Relaxed structures from a DFT study of interstitial Be at the B core of the 30° Shockley partial in BAs (F-43m)

They can include metastable forms and reference structures, such as a clean host or a free molecule. Learned potentials proposed many of the starting structures, and made any amorphous part.

The defect in the dipole's cell (As288B288Be, charge +1, net moment 1 μB), relaxed in r2SCAN:
577
Lattice="18.0959 -16.6167 0.8433 17.1672 16.6167 -0.6945 0 0 13.5337" pbc="T T T"
As 10.551 7.948 -0.266
B 12.526 8.633 -0.17
B 24.258 8.636 -0.202
As 12.542 10.717 -0.154
B 14.577 3.105 -0.052
As 14.526 5.177 -0.111
As 20.398 5.178 -0.085
B 16.482 5.865 -0.088
B 22.337 5.875 -0.128
As 16.463 7.938 -0.104
As 22.317 7.937 -0.14
B 18.418 8.625 -0.098
As 18.423 10.697 -0.078
B 14.52 11.395 -0.093
B 20.375 11.384 -0.095
As 18.51 2.414 -0.012
B 20.446 3.11 -0.036
As 14.569 13.471 -0.026
As 20.401 13.455 -0.042
B 16.544 14.17 0
As 16.663 -0.351 0.095
B 12.798 0.334 0.082
B 18.594 0.342 0.077
B 22.656 -2.408 0.228
As 10.905 -0.385 0.155
B 10.939 -2.469 0.259
As 24.705 -5.865 0.379
B 9.05 -5.3 0.405
As 9.052 -3.28 0.4
As 26.679 -3.052 0.404
As 7.089 -5.936 0.504
B 26.674 -5.151 0.467
B 5.175 -2.472 0.609
B 28.692 -2.438 0.683
As 5.228 -0.37 0.741
As 28.926 -0.404 0.849
B 3.345 0.354 0.825
As 34.775 -0.353 0.963
B 32.851 0.349 1.018
As 3.546 2.436 1.007
B 5.551 3.112 1.083
As 5.594 5.19 1.158
B 29.133 3.214 1.278
As 29.143 5.254 1.312
B 7.579 5.853 1.322
As 27.207 2.556 1.422
B 9.562 8.658 1.392
As 9.648 2.365 1.501
As 11.563 5.17 1.497
B 25.257 5.901 1.456
As 13.515 7.943 1.538
As 25.242 7.955 1.461
B 27.311 0.534 1.649
B 11.607 3.091 1.567
B 23.37 3.122 1.598
As 17.469 5.175 1.614
As 23.324 5.19 1.552
B 13.528 5.865 1.559
B 19.416 5.865 1.605
As 19.395 7.933 1.59
B 15.48 8.629 1.582
B 21.342 8.621 1.561
As 15.491 10.706 1.603
As 21.34 10.684 1.577
B 17.455 11.394 1.622
As 8.094 -0.562 1.748
As 25.426 -0.303 1.731
B 21.539 0.349 1.74
As 15.575 2.413 1.666
As 21.44 2.42 1.657
B 17.52 3.104 1.666
As 17.496 13.469 1.682
B 19.455 14.163 1.675
B 17.744 -13.472 1.845
As 13.747 -0.36 1.808
As 19.603 -0.349 1.771
B 9.904 0.314 1.813
B 15.678 0.342 1.776
As 15.783 -14.172 1.861
As 17.797 -11.399 1.909
B 19.76 -10.711 1.925
B 15.868 -7.939 1.948
As 15.851 -5.873 1.937
B 17.798 -5.182 1.926
As 17.752 -3.112 1.878
B 13.838 -2.431 1.89
B 19.698 -2.42 1.876
B 13.92 -10.689 1.956
As 13.922 -8.628 1.978
As 19.779 -8.635 1.952
B 21.744 -7.95 1.994
As 21.737 -5.87 1.977
B 11.945 -5.209 1.994
B 23.702 -5.176 2.038
As 11.913 -3.142 1.953
As 23.67 -3.094 1.968
B 25.633 -2.364 2.013
As 25.692 -8.664 2.141
B 10.023 -7.978 2.082
As 10.014 -5.929 2.089
B 8.068 -2.568 2.081
As 27.67 -5.858 2.208
B 6.116 -5.253 2.216
As 6.128 -3.2 2.251
B 29.653 -5.19 2.369
As 29.689 -3.104 2.427
B 6.347 0.318 2.41
B 31.706 -2.439 2.512
As 2.385 -0.359 2.497
B 0.466 0.352 2.543
As 31.884 -0.362 2.684
Be 29.837 0.358 2.717
As 6.555 2.386 2.768
As 30.056 2.525 2.956
B 28.173 5.919 3.04
B 8.577 3.028 3.095
As 8.577 5.137 3.059
As 26.221 5.255 3.141
As 10.551 7.949 3.118
B 27.541 0.471 3.234
B 26.238 3.219 3.157
B 10.553 5.852 3.153
As 22.321 7.935 3.24
B 12.525 8.635 3.213
B 24.265 8.628 3.176
As 12.54 10.721 3.231
As 12.62 2.402 3.308
As 24.34 2.444 3.299
B 14.573 3.102 3.332
B 20.453 3.107 3.344
As 14.524 5.175 3.271
As 20.403 5.176 3.295
B 16.481 5.864 3.294
B 22.344 5.872 3.252
As 16.463 7.937 3.277
B 18.419 8.626 3.283
As 18.426 10.698 3.303
B 14.516 11.399 3.297
B 20.381 11.386 3.285
As 20.416 13.459 3.336
B 24.411 0.365 3.416
As 18.516 2.413 3.368
As 14.561 13.477 3.363
B 16.536 14.171 3.389
As 18.701 -14.174 3.524
B 20.677 -13.476 3.548
As 16.68 -0.351 3.472
As 22.499 -0.34 3.463
B 12.741 0.333 3.485
B 18.614 0.342 3.452
B 14.837 -13.438 3.577
As 14.885 -11.378 3.634
As 20.732 -11.403 3.618
B 16.833 -10.695 3.611
As 16.845 -8.627 3.636
B 18.798 -7.942 3.64
As 18.784 -5.871 3.628
B 14.869 -5.188 3.629
B 20.74 -5.184 3.649
As 14.827 -3.12 3.583
As 20.694 -3.112 3.593
B 10.926 -2.457 3.646
B 16.762 -2.422 3.557
B 22.645 -2.411 3.616
As 10.809 -0.392 3.559
B 22.709 -10.724 3.68
As 11.003 -8.65 3.749
As 22.73 -8.641 3.703
B 12.945 -7.95 3.683
As 12.93 -5.887 3.674
B 24.704 -7.957 3.799
As 24.705 -5.861 3.767
B 9.026 -5.236 3.793
As 9.014 -3.169 3.791
As 26.677 -3.036 3.814
As 7.088 -5.932 3.884
B 26.677 -5.144 3.857
B 5.205 -2.477 3.987
As 5.343 -0.39 4.097
B 28.705 -2.44 4.151
B 3.416 0.344 4.177
As 34.75 -0.353 4.369
B 32.824 0.355 4.414
As 3.56 2.43 4.38
B 5.558 3.106 4.454
As 5.598 5.187 4.536
As 28.938 -0.409 4.594
B 27.114 0.539 4.741
B 29.134 3.234 4.68
As 29.139 5.268 4.723
B 7.582 5.852 4.703
As 27.207 2.575 4.847
B 9.563 8.658 4.776
As 9.622 2.355 4.89
As 11.558 5.164 4.881
As 23.319 5.193 4.942
B 13.526 5.86 4.942
B 25.251 5.909 4.86
As 13.515 7.939 4.92
As 25.239 7.96 4.853
B 21.34 8.619 4.942
As 15.579 2.412 5.045
As 21.431 2.42 5.047
B 11.595 3.082 4.952
B 17.522 3.104 5.046
B 23.357 3.127 4.99
As 17.47 5.174 4.994
B 19.417 5.864 4.985
As 19.394 7.931 4.971
B 15.481 8.625 4.963
As 15.496 10.701 4.984
As 21.337 10.681 4.961
B 17.459 11.392 5.003
B 15.689 0.342 5.144
B 21.519 0.349 5.145
As 17.504 13.466 5.06
B 19.464 14.163 5.051
As 15.781 -14.169 5.242
B 17.743 -13.47 5.23
As 13.765 -0.36 5.171
As 19.591 -0.349 5.167
As 25.377 -0.314 5.169
B 9.799 0.302 5.249
As 17.796 -11.397 5.293
B 13.919 -10.685 5.346
B 19.759 -10.709 5.31
As 19.778 -8.635 5.336
B 15.868 -7.939 5.333
As 15.85 -5.872 5.323
B 17.796 -5.183 5.311
As 11.917 -3.142 5.329
As 17.75 -3.113 5.263
B 13.842 -2.431 5.267
B 19.693 -2.421 5.263
As 13.922 -8.626 5.366
B 21.742 -7.95 5.379
As 21.734 -5.872 5.362
B 11.947 -5.209 5.371
B 23.698 -5.177 5.424
As 23.66 -3.098 5.358
B 25.621 -2.369 5.423
As 25.693 -8.665 5.525
B 10.022 -7.979 5.455
As 10.016 -5.931 5.452
B 8.043 -2.562 5.547
As 27.671 -5.858 5.597
B 6.112 -5.259 5.602
As 6.115 -3.209 5.649
B 29.66 -5.208 5.765
B 6.235 0.336 5.849
As 29.698 -3.131 5.85
B 31.693 -2.436 5.909
As 8.036 -0.558 5.911
As 2.419 -0.36 5.855
B 0.503 0.354 5.906
As 31.837 -0.342 6.106
As 6.53 2.398 6.162
B 29.912 0.41 6.259
As 30.049 2.486 6.335
As 8.573 5.138 6.444
B 28.165 5.935 6.437
B 8.568 3.033 6.482
As 26.224 5.242 6.541
B 10.552 5.85 6.536
As 10.553 7.946 6.5
B 26.235 3.182 6.58
B 22.335 5.877 6.637
As 22.316 7.938 6.623
B 12.53 8.626 6.597
B 24.257 8.637 6.558
As 12.55 10.706 6.616
As 12.629 2.403 6.687
As 24.328 2.448 6.689
B 14.579 3.104 6.712
B 20.443 3.11 6.73
As 14.527 5.175 6.653
As 20.397 5.178 6.68
B 16.483 5.864 6.676
As 16.464 7.936 6.66
B 18.419 8.624 6.666
As 18.425 10.695 6.686
B 14.525 11.393 6.675
B 20.377 11.383 6.669
As 14.577 13.47 6.741
As 20.403 13.454 6.722
B 12.8 0.333 6.847
B 18.594 0.343 6.841
B 24.421 0.377 6.83
As 18.508 2.414 6.753
B 16.552 14.167 6.767
As 18.714 -14.174 6.901
B 20.687 -13.477 6.925
B 16.757 -2.422 6.942
As 10.906 -0.385 6.921
As 16.663 -0.351 6.859
As 22.504 -0.339 6.863
B 14.839 -13.462 6.964
As 14.877 -11.391 7.019
As 20.737 -11.404 6.998
B 16.83 -10.704 6.996
As 16.842 -8.633 7.02
B 18.796 -7.945 7.024
As 18.783 -5.873 7.012
B 14.865 -5.186 7.014
B 20.737 -5.185 7.034
As 14.821 -3.118 6.968
As 20.691 -3.112 6.979
B 10.939 -2.469 7.025
B 22.64 -2.411 7.007
B 22.713 -10.727 7.062
As 10.994 -8.633 7.14
As 22.732 -8.642 7.085
B 12.941 -7.945 7.07
As 12.925 -5.884 7.06
B 24.705 -7.955 7.183
As 24.707 -5.858 7.151
B 9.05 -5.3 7.17
B 26.681 -5.137 7.243
As 9.052 -3.28 7.165
As 26.684 -3.025 7.202
As 7.089 -5.935 7.265
B 5.176 -2.473 7.372
B 28.71 -2.377 7.531
As 5.231 -0.371 7.504
B 3.349 0.354 7.588
As 34.793 -0.356 7.73
B 32.882 0.355 7.779
As 3.549 2.436 7.772
B 5.553 3.112 7.848
As 28.866 -0.29 7.921
As 5.595 5.19 7.925
B 29.116 3.197 8.071
As 29.139 5.246 8.099
B 7.58 5.853 8.088
B 25.238 5.937 8.234
As 25.232 7.978 8.231
B 9.566 8.655 8.157
As 9.648 2.365 8.267
As 27.181 2.538 8.274
B 11.608 3.09 8.333
As 11.564 5.168 8.263
As 23.313 5.203 8.324
B 13.53 5.86 8.325
As 13.519 7.935 8.304
B 15.483 8.625 8.347
B 21.34 8.623 8.327
As 21.34 10.685 8.343
As 15.574 2.413 8.432
As 21.424 2.424 8.43
B 17.518 3.105 8.432
B 23.347 3.137 8.375
As 17.468 5.175 8.38
B 19.415 5.866 8.37
As 19.394 7.933 8.355
As 15.498 10.701 8.369
B 17.46 11.391 8.388
As 17.504 13.465 8.447
B 19.461 14.162 8.44
As 8.095 -0.562 8.513
As 19.582 -0.349 8.547
B 15.678 0.343 8.542
B 21.502 0.351 8.526
As 15.805 -14.171 8.622
B 17.758 -13.47 8.61
As 17.747 -3.114 8.646
B 19.689 -2.421 8.647
As 13.748 -0.359 8.574
As 25.386 -0.296 8.553
B 9.905 0.314 8.578
As 17.801 -11.399 8.675
B 13.916 -10.692 8.729
B 19.763 -10.711 8.692
As 13.92 -8.63 8.748
As 19.779 -8.636 8.719
B 15.866 -7.941 8.716
As 15.849 -5.874 8.705
As 21.734 -5.873 8.745
B 17.795 -5.184 8.694
As 11.913 -3.139 8.72
As 23.661 -3.097 8.742
B 13.838 -2.43 8.657
B 21.743 -7.95 8.762
B 11.945 -5.205 8.762
B 23.697 -5.176 8.808
B 8.069 -2.567 8.847
B 25.615 -2.361 8.801
As 25.694 -8.664 8.908
B 10.019 -7.967 8.854
As 10.013 -5.921 8.858
B 27.164 0.578 8.938
As 27.678 -5.862 8.975
B 6.116 -5.252 8.981
As 6.128 -3.2 9.016
B 29.666 -5.203 9.133
As 29.712 -3.122 9.201
B 6.348 0.318 9.176
B 31.716 -2.443 9.28
As 2.398 -0.361 9.261
B 0.487 0.351 9.306
As 31.923 -0.357 9.444
B 30.047 0.352 9.504
As 6.555 2.386 9.534
As 30.09 2.456 9.692
As 8.578 5.136 9.825
B 28.168 5.931 9.81
B 8.577 3.028 9.862
B 26.208 3.295 9.92
As 26.205 5.3 9.911
B 10.554 5.849 9.919
As 10.554 7.945 9.883
B 24.259 8.641 9.947
As 14.524 5.174 10.039
B 22.335 5.881 10.023
As 16.464 7.936 10.045
As 22.316 7.943 10.009
B 12.53 8.626 9.977
As 12.548 10.706 9.992
As 12.62 2.402 10.075
As 18.509 2.415 10.138
As 24.325 2.461 10.062
B 14.573 3.102 10.1
B 20.443 3.112 10.115
As 20.397 5.181 10.065
B 16.481 5.864 10.062
B 18.419 8.625 10.051
As 18.428 10.697 10.071
B 14.523 11.392 10.06
B 20.382 11.386 10.053
As 14.573 13.468 10.126
As 20.418 13.458 10.105
As 16.674 -0.35 10.243
As 22.473 -0.337 10.243
B 18.602 0.344 10.226
B 24.361 0.369 10.187
B 16.546 14.166 10.153
As 18.712 -14.175 10.29
B 14.857 -13.462 10.338
B 20.683 -13.475 10.315
B 16.76 -2.422 10.326
As 10.809 -0.391 10.326
B 12.741 0.334 10.252
As 14.884 -11.392 10.398
As 20.735 -11.403 10.385
B 16.833 -10.703 10.377
B 22.711 -10.723 10.447
As 16.843 -8.633 10.403
B 18.797 -7.945 10.406
As 12.93 -5.885 10.442
As 18.782 -5.873 10.395
B 14.869 -5.187 10.397
B 20.737 -5.185 10.417
As 14.825 -3.119 10.351
As 20.69 -3.113 10.362
B 10.925 -2.455 10.413
B 22.636 -2.408 10.386
As 11.003 -8.642 10.518
As 22.732 -8.64 10.469
B 12.945 -7.946 10.451
As 24.711 -5.858 10.531
B 24.706 -7.955 10.565
B 9.024 -5.23 10.561
B 26.688 -5.144 10.618
As 9.013 -3.165 10.559
As 26.703 -3.037 10.565
As 7.084 -5.923 10.654
B 5.206 -2.478 10.755
B 27.241 0.567 10.766
B 28.744 -2.399 10.876
As 5.346 -0.391 10.866
B 3.419 0.343 10.946
As 34.776 -0.357 11.128
As 29.019 -0.324 11.112
As 3.561 2.429 11.149
B 32.866 0.349 11.171
B 5.558 3.105 11.222
As 5.598 5.187 11.303
B 29.142 3.198 11.41
As 27.222 2.518 11.487
As 29.149 5.244 11.466
B 7.582 5.851 11.469
B 9.564 8.654 11.54
As 11.558 5.164 11.649
B 25.243 5.931 11.625
As 25.235 7.974 11.624
As 9.622 2.356 11.658
B 11.595 3.082 11.719
As 23.315 5.202 11.708
B 13.526 5.86 11.71
As 13.515 7.939 11.688
As 19.393 7.933 11.741
B 15.482 8.625 11.731
B 21.339 8.621 11.713
As 21.336 10.682 11.731
As 25.535 -0.284 11.795
As 15.577 2.413 11.814
As 21.426 2.424 11.814
B 17.52 3.106 11.816
B 23.35 3.135 11.751
As 17.469 5.176 11.764
B 19.415 5.866 11.755
As 15.496 10.7 11.752
B 17.459 11.391 11.771
As 17.504 13.466 11.829
B 19.464 14.162 11.82
As 13.763 -0.359 11.94
As 19.584 -0.349 11.94
B 15.686 0.342 11.915
B 21.507 0.351 11.914
As 15.799 -14.174 12.007
B 17.753 -13.47 11.997
As 17.749 -3.113 12.031
B 13.841 -2.43 12.035
B 19.692 -2.42 12.031
B 9.797 0.302 12.017
As 17.799 -11.399 12.059
B 13.921 -10.691 12.106
B 19.761 -10.709 12.077
As 13.923 -8.63 12.13
As 19.779 -8.634 12.102
B 15.868 -7.94 12.099
B 21.745 -7.948 12.145
As 15.85 -5.873 12.089
As 21.739 -5.868 12.127
B 11.947 -5.207 12.138
B 17.796 -5.183 12.078
As 11.916 -3.141 12.096
As 23.678 -3.085 12.113
B 10.02 -7.971 12.22
As 10.015 -5.925 12.218
B 23.705 -5.17 12.186
B 25.644 -2.354 12.153
As 25.694 -8.667 12.29
B 8.042 -2.56 12.317
As 27.673 -5.865 12.356
B 6.111 -5.257 12.374
As 6.114 -3.208 12.42
B 29.663 -5.213 12.51
As 29.705 -3.143 12.569
As 2.42 -0.36 12.626
B 6.234 0.336 12.619
B 31.699 -2.443 12.664
As 8.035 -0.557 12.681
B 0.502 0.351 12.676
As 31.86 -0.35 12.828
B 29.941 0.372 12.821
As 6.529 2.398 12.93
As 30.052 2.455 13.07
As 8.572 5.139 13.212
B 28.173 5.928 13.179
B 8.567 3.034 13.25
B 26.26 3.154 13.252
As 26.238 5.223 13.271
B 10.551 5.851 13.304
As 24.349 2.446 13.427
B 24.5 0.383 13.505
As 12.628 2.403 13.455
As 22.552 -0.338 13.594
As 18.712 -14.175 13.671
B 14.836 -13.471 13.721
B 20.686 -13.478 13.694
As 14.821 -3.118 13.735
As 20.701 -3.108 13.741
B 16.757 -2.422 13.709
As 14.877 -11.397 13.781
As 20.736 -11.405 13.765
B 16.829 -10.706 13.76
B 22.711 -10.728 13.828
As 16.843 -8.633 13.786
B 12.942 -7.947 13.832
B 18.798 -7.944 13.79
As 12.926 -5.885 13.825
As 18.786 -5.871 13.777
B 14.865 -5.186 13.78
B 20.743 -5.182 13.799
As 10.997 -8.638 13.895
As 22.731 -8.644 13.851
B 24.703 -7.959 13.948
